First-principles data

gaseous IrCl(CO)3, name: tricarbonylchloroiridium
functional: binary-encounter-Bethe (BEB) theory on G0W0 levels//ωB97X-D3(BJ)
remark: not checked against measurements
total electron-impact ionization cross section at 10 eV: 0.185 Å²
total electron-impact ionization cross section at 12 eV: 1.14 Å²
total electron-impact ionization cross section at 15 eV: 3.18 Å²
total electron-impact ionization cross section at 20 eV: 6.62 Å²
total electron-impact ionization cross section at 30 eV: 12.3 Å²
total electron-impact ionization cross section at 50 eV: 17.2 Å²

V_As near the Al2O3/InAs(001) interface (In-terminated InAs), 8.2 Å into the InAs from interface 2, the lower cation-terminated (001) face of InAs against Al2O3, at a site bonded to 4 In
functional: HISS
remark: one site in one model; shallow levels aren't counted
stable charge with the Fermi level at the VBM of InAs: 3 e
stable charge with the Fermi level at the CBM of InAs: 1 e

CdTe, In replacing Cd (InCd), charge +1, atom: Te with 1 In at 2.83 Å and 3 Cd at 2.89 Å, 2.8 Å from the defect
functional: DFT-r2SCAN
Bader charge of Te (ground state): -0.59 e
change in the Bader charge of Te (from the perfect crystal): 0.01 e

the reaction SiH3N(CH3)2* → SiH2N(CH3)2* + H* on Ni/Si-terminated NiSi(111) precovered with 1.9 acac per nm², 1.54 nm² cell, acac: acetylacetonate
functional: harmonic transition-state theory on r²SCAN+rVV10//rev-vdW-DF2
remark: the same calculation in rev-vdW-DF2 missed its lab check on clean surfaces' barriers; the saddle has no imaginary mode on a rigid slab; may be too fast, as any rise to the separated fragments isn't counted
log10 of the reaction probability per collision from the gas (300 °C, if the layer doesn't block it): -2.1

reaction HCOOH* + Cl* → HCOO* + HCl* on Mo(321) precovered with 7.2 Cl per nm², 1.11 nm² cell
functional: harmonic transition-state theory on optB88-vdW//rev-vdW-DF2
remark: the same calculation in rev-vdW-DF2 missed its lab check on clean surfaces' barriers; the layer rearranges into a higher form than its reference, and a lower one may exist; the barrier may be too high, as the path starts above the reactants' lowest state
log10 of the forward rate constant in s⁻¹ (200 °C, per site at unit coverages): -4.0
log10 of the forward rate constant in s⁻¹ (300 °C, per site at unit coverages): -0.9
log10 of the forward rate constant in s⁻¹ (400 °C, per site at unit coverages): 1.3

H2O2-mediated oxidation of the silicon model compound SiH(SiH3)2–H at the Si–H bond in aqueous solution, 4 further explicit waters, etchant at 1 mol/L, multistep oxidation
functional: ωB97M-V/SMD//B3LYP-D4
remark: this method missed its lab check
Gibbs energy barrier at 25 °C (largest rise from the reactants or any minimum reached first): 145.0 kJ/mol
log10 of the Eyring rate per bond in s⁻¹ (25 °C, 1 mol/L of etchant): -12.6
log10 of the second-order Eyring rate constant per bond in L mol⁻¹ s⁻¹ (25 °C, dilute limit): -12.6

3C-CSi [F-43m], Fe replacing Si (FeSi), 3C polytype, charge +2, spin 1, about Td symmetry, nucleus: C with 1 Fe at 1.91 Å and 3 Si at 1.92 Å, 1.91 Å from the atom with the most spin, mean of 4 alike
functional: DD-PBE0 on HSE06 geometries
remark: may be spin-contaminated
isotropic ¹³C hyperfine coupling a: -10.1 MHz
axial ¹³C hyperfine coupling b (A∥ = a + 2b): -4.23 MHz
net spin on the atom (in its Voronoi cell): -0.090 electrons

a-InGaZnO (In:Ga:Zn = 1:4:1), H atom (neighbours Ga at 1.57 Å (which has 3 O); nearest O at 2.39 and 2.70 Å) at an O vacancy holding one H (charge 0; as H on metal; the missing O was bonded to 3 Ga; nearest metals Ga at 1.8 Å, Ga at 2.1 Å, Ga at 2.3 Å, Zn at 2.8 Å and Ga at 3.1 Å)
functional: DFT-r2SCAN
remark: not checked against measurements; a learned potential made the glass; this form is never the stable one in HSE06
isotropic ¹H hyperfine coupling: 5.9 MHz
principal ¹H hyperfine value (smallest in size): 4.5 MHz
principal ¹H hyperfine value (middle in size): 4.6 MHz
principal ¹H hyperfine value (largest in size): 8.7 MHz